1. initial complex of ScH<sub>2</sub>Br with BH<sub>3</sub> on the gas-phase ligand-exchange pathway to ScH<sub>3</sub> + BH<sub>2</sub>Br, singlet: ωB97X-D3(BJ) Sc-Br distance (bond that the reaction breaks) 2.43 Å, Sc-Br Mayer bond order (bond that the reaction breaks) 1.07, B-H distance (bond that the reaction breaks) 1.26 Å, B-H Mayer bond order (bond that the reaction breaks) 0.68, Sc-H distance (bond that the reaction forms) 2.06 Å, Sc-H Mayer bond order (bond that the reaction forms) 0.29